Simulation summary

When the band of the Si-H stretch of SiH bonded to Ge (one mode per cell) at the reacting site after the step SiH2Cl* → SiH* + HCl(g) (at two bonded surface atoms (Ge-SiH2Cl and Ge-H)) on otherwise hydrogen-terminated Si(110) surface (1.3 nm² surface cell) is calculated with rev-vdW-DF2 (remark: the product may have lower forms), the ⟨d⟩ of the stretching bonds is 1.539 Å.
When the band of the Si-N stretch of NH2 bonded to Si (mixed with the motion of the slab's own bonds; 3 modes per cell) at the reacting site before the step N-H* + Hf(NEtMe)4 → N-Hf(NEtMe)3* + HNEtMe on α-cristobalite SiO2(101) with 4.9 NH2 per nm² (1.6 nm² cell) is calculated with r2SCAN+rVV10 (remark: one of several forms of this termination), the ⟨d⟩ of the stretching bonds is 1.707 Å, the Cartesian force constant of the bonded pair projected onto the bond axis is 22.6 eV/Å² and the share of the assigned vibration in the band is 69 %.